rev-vdW-DF2 predicts that the band of the Si-O stretch of OH bonded to Si (mixed with the bend of OH bonded to Si; motion of the slab's own bonds; 5 modes per cell) at the reacting site before the step O-H* + Ir(EtCp)(cod) → O-Ir(cod)* + EtCpH (cod = 1,5-cyclooctadiene) on (101) surface of α-cristobalite SiO2 with 4.9 Q³ silanols/nm² (1.6 nm² cell) (remark: such values missed their lab check in r2SCAN+rVV10) has an intensity-weighted average harmonic wavenumber of 894 1/cm.